| Compound | Space group | Functional | B$_0$ [GPa] |
|---|---|---|---|
| Rh2SrSiGe | I4mm | PET-MAD-S 1.6 (machine-learned potential) | 82 |
| ordered Ta$_{0.5}$Nb$_{0.5}$W$_2$ | C2/m | PET-MAD-S 1.6 (machine-learned potential) | 197 |